DFT results

Ru3TaGe2 [P4/mmm], +1.6% strain along the [001] axis, no transverse cell relaxation; DFT (PBEsol); density of states within about 0.2 eV of the Fermi level: 0.609 states/eV per atom; uniaxial stress, positive in tension: 5.751 GPa
HfScP2 [R-3m]; DFT (LDA); density of states within about 0.2 eV of the Fermi level: 0.347 states/eV per atom; mean Fermi velocity: 6.875 10⁵ m/s
ScRb2O6Cl [Fm-3m]; DFT (PBEsol); lowest optical phonon at the zone centre (negative if imaginary): -219.0 cm⁻¹
Ba2Te2SeS [P1], +1.2% equibiaxial strain in (001); DFT (PBEsol); volume: 35 Å³/atom
PbIn5Fe6 [Immm]; DFT (r2SCAN); density of states within about 0.4 eV of the Fermi level: 0.498 states/eV per atom; spin polarisation near the Fermi level: -34.42 %; highest zone-centre vibration of the computed cell: 273.2 cm⁻¹; largest spin moment on one atom: 2.665 μB; energy of mixing from FeIn and FePb in the P6/mmm structure: -16.88 meV/atom
Ca4BaO5 [C2/m], in the BaSr4O5 lattice; DFT (r2SCAN); mean distance to the nearest neighbour: 2.414 Å; mean distance from the Ca site to its 6 nearest neighbours: 2.585 Å
SnTiTe4 [P3m1], -1.5% equibiaxial strain in (0001); rVV10; density of states within about 0.2 eV of the Fermi level: 0.679 states/eV per atom; energy relative to the unstrained cell: 2.509 meV/atom; mean in-plane stress, positive in tension: -0.982 GPa
ZnCsAs [C2/m], at 1 GPa; DFT (PBEsol) (remark: doubtful); mean electronic relative permittivity: 7.799; long-wavelength refractive index (mean over directions): 2.793
Cu2Na2SSe [Amm2]; HISS+SOC; theoretical smallest direct gap: 2.448 eV
CaSrO4 [C2], -3% equibiaxial strain in (001); hybrid DFT (HSE06); theoretical band gap: 5.1 eV
Mg2SiO4 [Cmc21]; DFT (LDA); theoretical band gap: 5.0 eV [observed: Mg2SiO4 (forsterite, Pnma): optical gap = 7.5 eV (single crystal, onset of absorption, possibly excitonic, band gap may be higher, optical transmission)]
zinc-blende magnesium selenide [F-43m], +0.75% equibiaxial strain in (111); DFT (PBEsol); mean lattice thermal conductivity at 300 K: 18.75 W/(m K); lattice thermal conductivity across the c axis at 300 K: 19.04 W/(m K); lattice thermal conductivity along the c axis at 300 K: 18.18 W/(m K); mean lattice thermal conductivity at 300 K with a single isotope of each element: 20.10 W/(m K)
GaIn3As3Sb [Pm]; DFT (PBEsol); lowest optical phonon at the zone centre (negative if imaginary): 30.98 cm⁻¹
Ti3S4Se2 [P3m1], in the Hf3S4Se2 lattice; rVV10; lowest optical phonon at the zone centre (negative if imaginary): -93.78 cm⁻¹
HgCa4O5 [I4/m]; DFT (PBEsol); theoretical band gap: 1.2 eV
HgZrS2 [R-3m]; DFT (r2SCAN); lowest optical phonon at the zone centre (negative if imaginary): 19.66 cm⁻¹